DFT results

Q: What does RPBE//rev-vdW-DF2 give for the reaction Rh(acac)3* → Rh(CH3C(O)CHC(CH2)O)(acac)2* + H* on Rh(111) precovered with 1.3 acac per nm² (1.57 nm² cell, acac: acetylacetonate) (remark: the reactant is unbound in this method, so this means little)?
A: The forward activation barrier from the adsorbed reactant is 0.52 eV.

Q: What does B3LYP-D4/C-PCM give for the fourth transition state in the aqueous cleavage of the Si-N bond of Si(NH2)3-NH2 (a cluster model of silicon nitride) by H3PO4 with H3O⁺ (3 further explicit waters, etchant at 1 mol/L, its parts already together, associative path; at this point: 2 H transfers)?
A: The Si–N_LG distance (LG: leaving group) is 1.839 Å and the unsigned wavenumber of the imaginary mode is 934 cm⁻¹.

Q: What does RPBE//rev-vdW-DF2 give for the reaction CH3N(CH3)CHCHN(CH3)CH3* → CH3N(CH3)CHCN(CH3)CH3* + H* on Co(0001) (remark: the reactant is unbound in this method, so this means little)?
A: The forward activation barrier from the adsorbed reactant is 0.49 eV.

Task: estimate the PBE0-D3(BJ) result for the gas-phase reaction WPhCl5 → WCl5 + Ph.
Answer: initial-state W-C bond length for the ligand that is lost 2.135 Å, total Wiberg-Mayer bond index to the leaving ligand 0.81, compliance-based force constant of the bond that breaks 194 N/m, net charge on the dissociating ligand in the undissociated reactant from Bader analysis -0.24 e and electronic dissociation energy to frozen fragments 257 kJ mol⁻¹